Within a mean-field microkinetic model on rev-vdW-DF2 (worse than guessing on published processes), thermal ALD of Ni on Ni(111) from NiCl2, then HI, then H2 (doses: 10 Pa for 2 s then 100 Pa for 10 s then 100 Pa for 10 s, with 5 s purges) (remark: this model missed its lab check; growth may be false or begin too cold, as the functionals may put it too far downhill; the precursor would condense; the film may be impure; by-products leave only because the model's crowding weakens their binding) is found to have an upper temperature limit of the ALD window (scanned from 50 to 400 °C) of 350 °C.

Within a mean-field microkinetic model on optB88-vdW//rev-vdW-DF2 (worse than guessing on published processes), thermal (plasma-free) ALD of Co on Co(0001), Co(CH₂CHCH₂)(CO)₃ + O₃ chemistry (doses: 10 Pa for 2 s then 100 Pa for 10 s, with 5 s purges) (remark: this model missed its lab check; the growth of metal is probably false, as such processes give oxides; the model has no sink for the precursor's carbon, so any that stays limits growth; no sign that the precursor is stable; saturation is unsure, as dense layers rebuild the surface) is found to have an upper temperature limit of the ALD window (scanned from 50 to 400 °C) of 400 °C.

thermal ALD of Cu on Cu(111) from Cu(P(CH3)3)Cp, then HI, then H2 (doses: 10 Pa for 2 s then 100 Pa for 10 s then 100 Pa for 10 s, with 5 s purges) was studied in a mean-field microkinetic model on r2SCAN+rVV10//rev-vdW-DF2 (worse than guessing on published processes) (remark: this model missed its lab check; the precursor already loosens a ligand as it lands; the model has no sink for the precursor's carbon, so any that stays limits growth; no sign that the precursor is stable), where its upper temperature limit of the ALD window (scanned from 50 to 400 °C) equals 400 °C.

Within a mean-field microkinetic model on rev-vdW-DF2 (worse than guessing on published processes), thermal (plasma-free) ALD of Ir on Ir(111), Ir(CH₂CHCH₂)(CO)₃ + H₂O chemistry (doses: 10 Pa for 2 s then 100 Pa for 10 s, with 5 s purges) (remark: this model missed its lab check; the model has no sink for the precursor's carbon, so any that stays limits growth; no sign that the precursor is stable; rests on which adsorbates are assumed to crowd each other; the precursor may go on decomposing, so the real window may end far lower; the film may be impure; near this end, growth that counts as self-limited may still rise with the dose) is found to have an upper temperature limit of the ALD window (scanned from 50 to 400 °C) of 250 °C.

Within a mean-field microkinetic model on r2SCAN+rVV10//rev-vdW-DF2 (worse than guessing on published processes), thermal Rh ALD on Rh(100) using Rh(EtCp)(chd) and H₂O (doses: 10 Pa for 2 s then 100 Pa for 10 s, with 5 s purges, chd: 1,3-cyclohexadiene) (remark: this model missed its lab check; the model has no sink for the precursor's carbon, so any that stays limits growth; no sign that the precursor is stable; saturation is unsure, as dense layers rebuild the surface) is found to have an upper temperature limit of the ALD window (scanned from 50 to 400 °C) of 400 °C.

Within a mean-field microkinetic model on RPBE//rev-vdW-DF2 (worse than guessing on published processes), thermal atomic layer deposition of RuAl on the Al/Ru-terminated RuAl(110) surface with sequential RuCl₄ and Al(CH₃CH(CH₂)CH₃)3 pulses (doses: 10 Pa for 2 s then 100 Pa for 10 s, with 5 s purges) (remark: this model missed its lab check; the window may not be saturated; growth from the precursor alone may be false; near this end, a gap in growth may be false, as a full layer can jam in the model) is found to have an upper temperature limit of the ALD window (scanned from 50 to 400 °C) of 100 °C.

Within a mean-field microkinetic model on r2SCAN+rVV10//rev-vdW-DF2 (worse than guessing on published processes), Pt thermal ALD on the Pt(111) surface with Pt(acac)2 as the precursor and H₂O as the co-reactant (doses: 10 Pa for 2 s then 100 Pa for 10 s, with 5 s purges, acac: acetylacetonate) (remark: this model missed its lab check; the model has no sink for the precursor's carbon, so any that stays limits growth; no sign that the precursor is stable) is found to have an upper temperature limit of the ALD window (scanned from 50 to 400 °C) of 400 °C.